{"formula": "CaAuCdGe2", "sg": "I-4m2, No. 119", "xc": "r²SCAN", "E_form [eV per atom]": -0.40}
{"formula": "WO2", "sg": "Fm-3m, No. 225", "xc": "r²SCAN", "E_form [eV per atom]": -1.53, "lab value": "WO2 (P21/c): formation enthalpy -589.5 kJ/mol (298.15 K)"}
{"formula": "Pb2ZrTiO6", "sg": "P4mm, No. 99", "xc": "GGA-PBEsol", "E_form [eV per atom]": -2.48}
{"formula": "Cd2Be3S5", "sg": "I-4m2, No. 119", "xc": "r²SCAN", "E_form [eV per atom]": -0.97}
{"formula": "LaSeCl", "sg": "Pmmn, No. 59", "xc": "PET-OMat-S+D3(BJ) (machine-learned potential)", "E_form [eV per atom]": -2.30}
{"formula": "NbPt2Ni", "sg": "I4/mmm, No. 139", "xc": "PET-OMat-S (machine-learned potential)", "E_form [eV per atom]": -0.58}
{"formula": "Ag2HgSiS2Te2", "sg": "Aem2", "xc": "PET-OMat-S (machine-learned potential)", "E_form [eV per atom]": -0.21}
{"formula": "Pt6In2SnSb", "sg": "P-6m2, No. 187", "xc": "GAM", "E_form [eV per atom]": -0.31}
{"formula": "YSc3AlN5", "sg": "Imm2, No. 44", "xc": "r²SCAN", "E_form [eV per atom]": -1.88}
{"formula": "La2BiO2", "sg": "I4/mmm, No. 139", "xc": "RPA@r2SCAN", "E_form [eV per atom]": -2.81}
{"formula": "SrO", "sg": "P6_3/mmc, No. 194", "xc": "AM05", "E_form [eV per atom]": -2.65, "lab value": "SrO (NaCl type, Fm-3m): formation enthalpy -141.1 kcal/mol"}
{"formula": "Sr6AsP2At3", "sg": "C2/c, No. 15", "xc": "r²SCAN", "E_form [eV per atom]": -1.69}
{"formula": "Sn3HfSSe7", "sg": "Cm", "xc": "SevenNet-0 (machine-learned potential)", "remark": "doubtful: it includes the strain energy of another functional's geometry", "E_form [eV per atom]": -0.62}
{"formula": "K2InBiI6", "sg": "R3, No. 146", "xc": "MACE-MPA-0 (machine-learned potential)", "E_form [eV per atom]": -1.04}
{"formula": "CaSnS2", "sg": "P4/mmm", "xc": "r²SCAN", "E_form [eV per atom]": -1.43}
{"formula": "Ba4Hf3Te10", "sg": "I4/mmm, No. 139", "xc": "GGA-PBEsol", "E_form [eV per atom]": -1.15}